{"formula": "wurtzite GaN", "case": "Co in an interstitial position, charge +1, spin 1, about C3v symmetry, nucleus: Ga with 4 N at 1.94 to 1.95 Å, 4.06 Å from the atom with the most spin, mean of 3 alike", "xc": "PBEsol on HSE06 geometries", "C_Q(⁶⁹Ga) [MHz]": 8.23, "integrated spin magnetization in the atom's Voronoi volume [electrons]": 0.013}
{"formula": "monoclinic Ga2O3", "case": "complex formed by a vacant Ga site and O-site N, charge +3, spin 1/2, on the Ga site with 4 O at a mean 1.84 Å and the O site with 3 Ga at a mean 1.91 Å, about Cs symmetry, nucleus: Ga with 5 O at 1.89 to 2.04 Å, 3.22 Å from the atom with the most spin", "xc": "PBEsol on HSE06 geometries", "C_Q(⁶⁹Ga) [MHz]": 16.1, "integrated spin magnetization in the atom's Voronoi volume [electrons]": 0.003}
{"formula": "InGaZnO4", "sg": "#10", "case": "Ga-site Tc, Ga and Zn ordered in rows, charge +3, spin 1/2, about Cs symmetry, nucleus: Ga with 4 O at 1.84 to 1.91 Å, 3.3 Å from the atom with the most spin", "xc": "DFT-HSE06", "C_Q(⁶⁹Ga) [MHz]": 11.5, "EFG asymmetry parameter η": 0.58, "integrated spin magnetization in the atom's Voronoi volume [electrons]": 0.005, "s-orbital spin population in the atom's PAW sphere [electrons]": 0.002, "l = 1 component of the spin population in the atom's PAW sphere [electrons]": 0.003, "d-projected spin magnetization within the atom's PAW sphere [electrons]": 0.001}